{"formula": "surface reaction CH₃CH₂CH₂* → CH₃CHCH₂* + H* on the Si-terminated IrSi(011) surface (axes b < a < c)", "xc": "rev-vdW-DF2", "remark": "this method missed its lab check", "forward barrier Ea,fwd, referenced to the adsorbed reactant [eV]": 1.03}
{"formula": "reaction Ru(dmbd)(CO)3* → Ru(dmbd)(CO)2* + CO* on Ru(0001) precovered with 1.3 dmbd per nm²", "case": "1.59 nm² cell, dmbd: 2,3-dimethylbutadiene", "xc": "RPBE//rev-vdW-DF2", "remark": "a ligand is bound by another atom than usual; the top lies below the separated reactants or products", "forward barrier Ea,fwd, referenced to the adsorbed reactant [eV]": -0.02}
{"formula": "elementary step CH₃OH* → CH₂OH* + H* on CO-covered Rh(111) with 6.0 preadsorbed CO per nm²", "case": "1.01 nm² cell", "xc": "r2SCAN+rVV10//rev-vdW-DF2", "remark": "the same calculation in rev-vdW-DF2 missed its lab check on clean surfaces' barriers; the slab's lower magnetic state isn't used", "forward barrier Ea,fwd, referenced to the adsorbed reactant [eV]": 0.72, "reverse Ea relative to isolated adsorbed products [eV]": 0.74, "ETS(covered) − ETS(clean), both relative to the gas phase [eV]": -0.41}
{"formula": "Cl–H bond cleavage in adsorbed HCl, leaving Cl* and H*, on CoSi₂(111) with Si termination", "xc": "r2SCAN+rVV10//rev-vdW-DF2", "remark": "the same calculation in rev-vdW-DF2 missed its lab check", "forward barrier Ea,fwd, referenced to the adsorbed reactant [eV]": 0.22, "transition-state energy referenced to the vapour-phase reactant [eV]": 0.00}
{"formula": "decomposition of adsorbed CCCHCHCC to adsorbed CCHCHCC and adsorbed atomic carbon on the Mo(321) surface", "xc": "r2SCAN+rVV10//rev-vdW-DF2", "remark": "the same calculation in rev-vdW-DF2 missed its lab check", "forward barrier Ea,fwd, referenced to the adsorbed reactant [eV]": 1.04}
{"formula": "the reaction CHNH2* → NH2* + CH* on Si-terminated PtSi(011) (axes b < a < c)", "xc": "optB88-vdW//rev-vdW-DF2", "remark": "the same calculation in rev-vdW-DF2 missed its lab check", "forward barrier Ea,fwd, referenced to the adsorbed reactant [eV]": 1.21}
{"formula": "the reaction C2H5* → C2H4* + H* on Si-terminated MnP-type RhSi(011) (axes b < a < c)", "xc": "rev-vdW-DF2", "remark": "this method missed its lab check", "forward barrier Ea,fwd, referenced to the adsorbed reactant [eV]": 1.29}
{"formula": "dissociation of adsorbed Al(CH₃)Cl into adsorbed Al(CH₃) and an adsorbed Cl atom on Al-terminated γ-TiAl(110)", "xc": "RPBE//rev-vdW-DF2", "forward barrier Ea,fwd, referenced to the adsorbed reactant [eV]": 0.16}
{"formula": "the reaction CO* → C* + O* on Al-terminated θ-CuAl2(001) precovered with 10.9 O per nm²", "case": "1.46 nm² cell", "xc": "rev-vdW-DF2", "remark": "this method missed its lab check on clean surfaces' barriers; the surface itself rearranges; the layer rearranges into a higher form than its reference, and a lower one may exist; an adsorbed state may be short-lived; the layer has a lower arrangement that the search missed; the saddle has no imaginary mode on a rigid slab; may include a further rebuilding of the surface; the saddle is mainly another motion than the bond's breaking", "forward barrier Ea,fwd, referenced to the adsorbed reactant [eV]": 0.52}
{"formula": "Al(N(CH₃)₂)(acac)* → Al(N(CH₃)₂)* + acac* on Al/Rh-terminated RhAl(110)", "case": "acac: acetylacetonate", "xc": "optB88-vdW//rev-vdW-DF2", "remark": "the same calculation in rev-vdW-DF2 missed its lab check; DFT didn't follow the whole path", "forward barrier Ea,fwd, referenced to the adsorbed reactant [eV]": 1.57}
{"formula": "reaction ScCpCl* → ScCl* + (Cp)* on Al/Sc-terminated Al3Sc(111)", "xc": "RPBE//rev-vdW-DF2", "remark": "DFT didn't follow the whole path", "forward barrier Ea,fwd, referenced to the adsorbed reactant [eV]": 1.96}
{"formula": "the reaction CH3N(CH3)NH* → N(CH3)2* + NH* on N/Ti-terminated TiN(100)", "xc": "r2SCAN+rVV10//rev-vdW-DF2", "remark": "the same calculation in rev-vdW-DF2 missed its lab check", "forward barrier Ea,fwd, referenced to the adsorbed reactant [eV]": 0.93}
{"formula": "the reaction C2H5* → CH3CH* + H* on Pt(111)", "xc": "optB88-vdW//rev-vdW-DF2", "remark": "the same calculation in rev-vdW-DF2 missed its lab check", "forward barrier Ea,fwd, referenced to the adsorbed reactant [eV]": 0.83}
{"formula": "bond scission in CH₃C(C)(CH₂)NH₂* to give CH₃C(C)CH₂* and NH₂* on a β-Mo₂N(001) slab terminated by Mo and N atoms", "xc": "r2SCAN+rVV10//rev-vdW-DF2", "remark": "the same calculation in rev-vdW-DF2 missed its lab check", "forward barrier Ea,fwd, referenced to the adsorbed reactant [eV]": 1.08}
{"formula": "breakdown of CH₂CCHC already adsorbed on iridium (111) into CH₂C* and CHC*", "xc": "optB88-vdW//rev-vdW-DF2", "remark": "the same calculation in rev-vdW-DF2 missed its lab check", "forward barrier Ea,fwd, referenced to the adsorbed reactant [eV]": 1.48}
{"formula": "reaction Ti(CH3CH(CH3)O)4* → Ti(CH3CH(CH3)O)3(CH3C(CH3)O)* + H* on Si-terminated C54-TiSi2(111)", "xc": "rev-vdW-DF2", "remark": "this method missed its lab check; DFT didn't follow the whole path", "forward barrier Ea,fwd, referenced to the adsorbed reactant [eV]": 1.06, "transition-state energy referenced to the vapour-phase reactant [eV]": -0.77}
{"formula": "*CH₂NH → *CHNH + *H on the Al/Co-terminated CoAl(110) facet", "xc": "RPBE//rev-vdW-DF2", "forward barrier Ea,fwd, referenced to the adsorbed reactant [eV]": 0.09, "transition-state energy referenced to the vapour-phase reactant [eV]": -1.02}
{"formula": "*CH₃I → *CH₃ + *I on the Al/Ni-terminated NiAl(110) facet", "xc": "optB88-vdW//rev-vdW-DF2", "remark": "the same calculation in rev-vdW-DF2 missed its lab check", "forward barrier Ea,fwd, referenced to the adsorbed reactant [eV]": 0.51, "transition-state energy referenced to the vapour-phase reactant [eV]": 0.01}
{"formula": "H–P bond cleavage in adsorbed PH, leaving H* and P*, on Mo₃Si(110) with Si termination", "xc": "optB88-vdW//rev-vdW-DF2", "remark": "the same calculation in rev-vdW-DF2 missed its lab check", "forward barrier Ea,fwd, referenced to the adsorbed reactant [eV]": 0.20}
{"formula": "the reaction SiH2N(C(CH3)(NCH3))(CH3)* → Me-amd* + SiH2* on Cu(111)", "case": "Me-amd: N,N'-dimethylacetamidinate", "xc": "r2SCAN+rVV10//rev-vdW-DF2", "remark": "the same calculation in rev-vdW-DF2 missed its lab check", "forward barrier Ea,fwd, referenced to the adsorbed reactant [eV]": 0.68}
{"formula": "*SiH₂CH₂CHCH₂ → *SiHCH₂CHCH₂ + *H on the Ni/Si-terminated NiSi(111) facet", "xc": "r2SCAN+rVV10//rev-vdW-DF2", "remark": "the same calculation in rev-vdW-DF2 missed its lab check; the barrier may be too low, as DFT didn't follow the whole path", "forward barrier Ea,fwd, referenced to the adsorbed reactant [eV]": 0.34}
{"formula": "H atom transfer from adsorbed C₂H₂ to the Si-terminated (112) surface of tetragonal MoSi₂, leaving CHC*", "xc": "rev-vdW-DF2", "remark": "this method missed its lab check", "forward barrier Ea,fwd, referenced to the adsorbed reactant [eV]": 0.97, "transition-state energy referenced to the vapour-phase reactant [eV]": -1.35}
{"formula": "reaction AlCpI2* → AlI2* + (Cp)* on Al-terminated Al3Ti(110)", "xc": "rev-vdW-DF2", "remark": "this method missed its lab check", "forward barrier Ea,fwd, referenced to the adsorbed reactant [eV]": 0.45, "transition-state energy referenced to the vapour-phase reactant [eV]": -1.97}
{"formula": "loss of one F atom from adsorbed Al(CH₃)F₂ to the surface, forming Al(CH₃)F* and F*, on Al-terminated Al₃Ta(110)", "xc": "rev-vdW-DF2", "remark": "this method missed its lab check; the top lies below the separated reactants or products", "forward barrier Ea,fwd, referenced to the adsorbed reactant [eV]": 0.65, "transition-state energy referenced to the vapour-phase reactant [eV]": -1.44}